First-principles data

Compound	Symmetry	Functional	Energy of formation [eV/atom]
cesium strontium iodide (CsSrI₃)	Pm3̄m	PBE+D3	-1.96